At the r²SCAN level, Ba2Pd6ZnGe (C2/m) shows an elastic constant (C46) of -9.2 GPa. According to HSE06, Cs2AgHgF6 (I4/mmm) has a sizes of the largest moments within atomic spheres (Ag) of 0.59 μB. According to r²SCAN, La2Rh2Zn (Immm) has a unscreened plasma energy of free electrons of 4.13 eV, a least unscreened plasma energy over polarisations of 3.67 eV, a lowest plasmon of 10.73 eV, a sunlight absorbed by an opaque piece of 46 %, a daylight through a 10 nm film of 27 % and a width of hyperbolic range of 0.00 eV. According to r²SCAN, ScFeNiAl (F-43m) has an interband ε2 (3 eV) of 11 and an interband ε2 (5 eV) of 10. According to r²SCAN, BaZrV2O8 (C2/m) has a bulk over shear modulus of 1.86, a longitudinal sound speed of 4.69 km/s, a transverse sound speed of 2.62 km/s, a mean sound speed of 2.92 km/s, a Debye temperature of 342 K and a minimum lattice thermal conductivity of 0.85 W/(m K). According to r²SCAN shifted to the HSE06 gap, NaVP2S6 (Fdd2) has a theoretical onset above band gap of 0.09 eV, an onset of direct absorption at 10 per μm of 3.31 eV, a direct absorption at 589 nm of 0.00 per μm and an efficiency of an ideal solar cell 0.5 μm thick by direct absorption of 9.7 %. At the r²SCAN+rVV10 level, Pb2AuI7 (P-1) shows a hydrostatic bulk modulus of 16.0 GPa. At the r²SCAN level, Na2MnHfS4 (P2/m) shows a nearest neighbours (Hf–S) of 2.54 Å, a nearest neighbours (Mn–S) of 2.59 Å and a nearest neighbours (Na–S) of 2.80 Å. According to r²SCAN, Ta2V4C3P3 (C2/c) has a mean Bader charge (Ta) of 1.76 e, a mean Bader charge (V) of 1.37 e, a mean Bader charge (C) of -1.83 e and a mean Bader charge (P) of -1.17 e. According to r²SCAN, Na4NdPu3S8 (R-3m) (remark: 4f levels left out) has a theoretical band gap with spin-orbit coupling of 0.66 eV. According to r²SCAN, PtSc6S4 (Cmcm) has an elastic constant (C44) of 45.5 GPa, an elastic constant (C55) of 58.6 GPa and an elastic constant (C66) of 80.4 GPa. At the r²SCAN level, La6PdZn5 (Cmmm) shows a shear modulus of 23.1 GPa, a Young's modulus of 60.5 GPa, a Poisson ratio of 0.31, a density of 6.70 g/cm³, a hydrostatic bulk modulus of 53.2 GPa and a universal anisotropy index of 0.27. According to r²SCAN, HfNi2ZnAl4 (I4/mmm) has an absorption of a small sphere in water (400 to 700 nm) of 13 μm²/μm³ and an absorption of a small sphere in water (700 to 1350 nm) of 6.7 μm²/μm³. According to r²SCAN+U, Ag2FeCrO4 (P-3m1) has a site moments (Cr) of 2.48 μB. At the r²SCAN level, SrPd4Ga6 (P-6m2) shows a permittivity at 633 nm (ε1) of -15 and a permittivity at 633 nm (ε2) of 16. According to r²SCAN, HfTiMn2 (P4/mmm) has a sizes of spin moments (with spin-orbit coupling, Hf) of 0.50 μB, a sizes of spin moments (with spin-orbit coupling, Ti) of 1.10 μB, a sizes of spin moments (with spin-orbit coupling, Mn) of 3.11 μB and a net spin moment (with spin-orbit coupling) of 3.78 μB per formula unit. At the r²SCAN+rVV10 level, AgRh2Te4 (Fd-3m) shows a reflectance (450 nm) of 45 %, a reflectance (550 nm) of 47 %, a reflectance (633 nm) of 47 % and a reflectance (650 nm) of 47 %. According to r²SCAN, K3Pt2O6 (R-3) has a nearest neighbours (Pt–O) of 2.01 Å and a nearest neighbours (K–O) of 2.65 Å. According to r²SCAN, FeNiP (I-4m2) has a mean spins with what they induce (Fe) of 1.98 μB. At the r²SCAN level, Li4P3 (Pnma) shows an electrons per atom (filled shells, P 3p) of 4.1 and a band centre from the Fermi level (filled shells, P 3p) of -2.95 eV. According to r²SCAN+rVV10, LaAsSe (Cmce) has a quadrupole coupling size (As) of 261 MHz, a highest NQR line (As) of 131 MHz, a field gradient Vzz (Se) of -2.90 ×10²¹ V/m² and a field gradient's asymmetry (Se) of 0.38. According to r²SCAN+rVV10, EuYbHg2Bi4 (I4mm) has a mean Bader basin volume (Eu) of 20.8 Å³, a mean Bader basin volume (Yb) of 17.9 Å³, a mean Bader basin volume (Hg) of 27.2 Å³ and a mean Bader basin volume (Bi) of 32.4 Å³. At the r²SCAN+U level, Sr3Fe2Ge3O12 (Ia-3d) shows a shear modulus of 71.9 GPa, a Young's modulus of 183 GPa, a Poisson ratio of 0.28, a density of 5.16 g/cm³, a hydrostatic bulk modulus of 136 GPa and a universal anisotropy index of 0.05. At the r²SCAN level, SrAu (Cmcm) shows a colour CIELAB (L*) of 72, a colour CIELAB (a*) of 10, a colour CIELAB (b*) of 13 and a colour CIELAB (C*) of 17.